Computed values

Formula & Space group & Case & Method & Remark & Result \\
\hline
amorphous In-Ga-Zn oxide (In:Ga:Zn = 3:1:1) & - & O atom (neighbours In at 2.09 Å (which has 4 O), In at 2.21 Å (6 O), In at 2.26 Å (6 O), In at 2.27 Å (4 O); 2.47 Å from the defect) at an O vacancy (charge +1; the missing O was bonded to 2 In and 2 Zn; nearest metals Zn at 1.7 Å, In at 2.1 Å, Zn at 2.3 Å, In at 2.4 Å and In at 3.8 Å) & LAK on r²SCAN geometries & not checked against measurements; a learned potential made the glass; it may ionize in a larger cell; this form is never the stable one in HSE06 & ¹⁷O a_iso -82.0 MHz; ¹⁷O hyperfine coupling Axx (smallest-magnitude principal value) -70.0 MHz; intermediate-magnitude principal value of the ¹⁷O hyperfine tensor -70.0 MHz; ¹⁷O hyperfine tensor eigenvalue of greatest magnitude -106 MHz \\
B2 IrAl & Pm-3m & (001) top surface, current in that plane and perpendicular to [100], single crystal with fully diffuse surfaces & r²SCAN + a Boltzmann size-effect model & not checked against measurements; its bulk resistivity comes from a calculation that missed its lab check & electrical resistivity as a 5 nm thin film at 295 K 37.3 μΩ·cm; electrical resistivity as a 10 nm thin film at 295 K 21.4 μΩ·cm; electrical resistivity as a 20 nm thin film at 295 K 12.8 μΩ·cm \\
non-crystalline SiCN hydrogenated to 21 at.% H (cell formula Si46N32C26H28) & - & reaction Si-C + NH3 → Si-NH2 + H-C of one molecule with one Si-C bond, attack at the Si of one SiN2C2 unit, 1.9 Å bond taken as typical, leaving C attached to 2 H and 2 Si at 107°, 110° and 112° to this bond & transition-state theory on r²SCAN+rVV10 & not checked against measurements; the glass is a bond-switching model; other bonds change too; this glass's gap and easiest reactions may be those of defects; may be several orders of magnitude too high; the highest of 2 saddles; includes the molecule's move from another atom, where it may react more easily; a higher saddle may lie on the way; no tunnelling or back reaction & intrinsic rate constant at 25 °C with the molecule in place at the bond (log10 of the value in s⁻¹) 1.2 \\
diamond-cubic Ge & Fd-3m & boron hopping between interstitial positions, path: the lowest for long-range travel, charge +1 & DFT-r2SCAN & - & migration energy 0.57 eV \\
Cl-loss channel forming SiF2⁻ in DEA to gaseous SiF2Cl & - & - & CCSD(T)//ωB97X-D3(BJ) & not checked against measurements & 0 K thermochemical limit for the reaction 2.33 eV \\
a free-standing (001) film of 6 cation layers cut from polar orthorhombic (Pca21) HfO2 & - & polar axis c, with 1 × (F⁻ added on the positive face and O replaced by F on the negative face) per 26 Å² cell & one-shot HSE06 on r²SCAN+rVV10 orbitals and geometries & not checked against measurements; rough, as the bare film leaves this phase & ΔE per added surface charge pair vs. the bare slab (HF consumed, H2O released, ΔE < 0 is favorable) -0.994 eV \\
reaction FeI2(CO)2(g) → FeI2(CO)(g) + CO(g) & - & - & B2GP-PLYP-D3(BJ)//ωB97X-D3(BJ) & not checked against measurements; a ground state's spin is unsure & bond dissociation energy at 0 K 0.60 eV \\
Rh & Fm-3m & free-standing 0.76 nm thick (100) film, 4 atomic layers, with 6.9 H atoms/nm² adsorbed in an ordered layer on the top face, 300 K, current along [011] & DFT-r2SCAN & not checked against measurements; magnetic here, unlike the bulk, perhaps spuriously; functionals differ widely on its moments & Sharvin conductance per unit width 14.4 G₀/nm; Sharvin conductance per unit area 1.47 ×10¹⁵ S/m²; specific ballistic conductance (G/A) divided by its bulk value 0.635; CRTA conductivity divided by the bulk value at identical τ 0.399; majority-spin ballistic conductance fraction G_maj/(G_maj + G_min) 37 %; G_bal/G_bal,clean along the same crystal direction 0.847 \\
isolated system of one neutral carbon atom and one neutral xenon atom & - & head-on impact, CM-frame energies, lowest electronic state obtained & scalar-relativistic LDA & not checked against measurements & closest-approach distance at 1000 eV 0.4388 Å; closest-approach distance at 3000 eV 0.2771 Å \\
Ti/1H-WSe2 monolayer with one upper-face Se monovacancy (one Ti atom, no substrate) & - & binding site reached from above the sheet & r²SCAN+rVV10 & - & QB(Ti) 1.12 e; μ_Ti (Hirshfeld) 0.00 Bohr magnetons; total spin magnetic moment 0 Bohr magnetons; minimum Ti–W separation 2.61 Å \\
cleavage of the Si–Si bond in the Si cluster model Si(SiH3)(OH)2-SiH3 by aqueous NH2O⁻ & - & 3 extra explicit H2O, [etchant] = 1 M, associative pathway & DLPNO-CCSD(T)/CBS//B3LYP-D4 plus ωB97M-V/SMD solvation & this method missed its lab check & ΔG of the product complex vs. separated reactants (25 °C) -117.0 kJ/mol \\
4H-SiC (P63mc) with Ge on 0.781% of the Si sites (3.8×10²⁰ cm⁻³) & - & periodic array of neutral dopants, site beside 4 C (hexagonal), at the undoped r2SCAN lattice, site symmetry 3m, no spin-orbit coupling & TASK on r²SCAN geometries & not checked against measurements; another form is close in energy, and other methods may prefer it & ratio of doped to pristine conduction band velocity where EF would lie with one electron per dopant, corrected for the array's zone folding 0.99; conduction-band unfolding weight at the nominal Fermi energy for one electron per impurity 100 %; site-projected CB weight on Ge (at the filling level for 1 electron/dopant) 0.4 %; projected weight of the undoped conduction band on the atom to be replaced, at the level one electron per dopant would reach 0.6 % \\